Computed values

Q: What does GGA-PBE give for ScZnInO4 (#160) (remark: doubtful: it includes the strain energy of another functional's geometry)?
A: The energy of formation is -2.23 eV/atom.